Simulation summary

rhombohedral SmRbSe2 (R-3m) | PBEsol | net magnetization: 1.25 μB per atom
cubic PbF3 (001) surface (Fm-3m), t_film = 9.0 Å | LDA | theoretical VBM–CBM gap: 2.72 eV
monoclinic HfS2Br2 (C2/m), atomically thin sheet, thickness of 2 layers | HSE12 | theoretical E_g^dir: 3.044 eV
trigonal Ni2ZrLaGe2 (P-3m1) | PBEsol | elastic tensor component C33: 159.5 GPa | elastic tensor component C44: 58.85 GPa | ν_H: 0.279 | polycrystalline longitudinal sound velocity: 5.134 km s⁻¹ | shear sound speed (polycrystalline): 2.841 km s⁻¹ | elastic-constant Debye temperature T_D: 360.4 K